Simulation summary

r2SCAN run on Ta impurity at the Σ9 (221)[1-10] symmetric tilt grain boundary in face-centered cubic Ir, solute swapped for an Ir atom 1.7 Å from the plane of the boundary, one per 0.89 nm² of boundary area (remark: this method missed its lab check) finished: ΔE_seg (bulk Ir substitutional reference, negative = exothermic segregation) = 0.11 eV